Calculated properties

InGaZnO4 quenched into the amorphous state at 3 K ps⁻¹, O atom (bonded to 1 Ga and 3 Zn at 1.85 to 2.27 Å), defect-free quenched configuration #7
functional: LAK on r2SCAN geometries
remark: such values missed their lab check; a learned potential made the glass
¹⁷O quadrupole coupling constant (C_Q): 1.74 MHz